Calculated properties

CsZn4Bi2As (P4/mmm) by PET-OMat-S (machine-learned potential) (remark: doubtful: the cell is unstable against strain in DFT) → shear modulus (Hill average) 13.73 GPa, Young's modulus (Hill average) 34.71 GPa, elastic constant C11 54.23 GPa, elastic constant C12 21.55 GPa, elastic constant C13 11.79 GPa, elastic constant C33 32.51 GPa